- murashkoite (iron(III) phosphide), under biaxial strain of -1% in the (010) plane: DFT-PBEsol (remark: doubtful) DOS within ~0.2 eV of EF 0.303 states/eV per atom
- HfV3Si4 (Pm): DFT-PBEsol DOS within ~0.2 eV of EF 0.783 states/eV per atom
- B1 In2 Sb3 (Imm2, #44): DFT-PBEsol DOS within ~0.2 eV of EF 0.083 states/eV per atom
- Hf1 Si4 Ta2 Zr1 (Pmm2, #25), under biaxial strain of +1% in the (001) plane: SCAN DOS within ~0.2 eV of EF 0.397 states/eV per atom
- face-centered cubic iridium: DFT-PBE DOS within ~0.2 eV of EF 0.942 states/eV per atom, average electron speed at the Fermi level 7.738 10⁵ m/s
- Co3 Fe3 Ga2 Ir2 (P4mm, #99): DFT (LDA) DOS within ~0.2 eV of EF 0.634 states/eV per atom, DOS spin polarization near EF -41.04 %, maximum local spin moment 2.821 Bohr magnetons
- As1 Ga1 In4 Sb4 (R3̄m, #166): AM05 DOS within ~0.2 eV of EF 0.600 states/eV per atom
- InAl2Bi3 (P3m1): DFT (LDA) DOS within ~0.2 eV of EF 0.505 states/eV per atom
- N4 Sc3 Ti1 (Pm3̄m, #221): DFT-PBE DOS within ~0.2 eV of EF 0.169 states/eV per atom, Voigt–Reuss–Hill shear modulus 170.5 GPa, modulus of elasticity (Hill average) 405.3 GPa, elastic stiffness coefficient c11 438.8 GPa, elastic stiffness coefficient c12 105.8 GPa, elastic stiffness coefficient c44 173.3 GPa
- NbTiCSi (P4/mmm): DFT-PBEsol DOS within ~0.2 eV of EF 0.447 states/eV per atom, average electron speed at the Fermi level 4.803 10⁵ m/s
- Cu3 Ni3 Sn2 (Pmm2, #25): DFT (LDA) DOS within ~0.2 eV of EF 0.513 states/eV per atom
- WMo (Ama2), +1.2% uniaxial strain along [010]: TPSS (remark: doubtful) DOS within ~0.2 eV of EF 0.430 states/eV per atom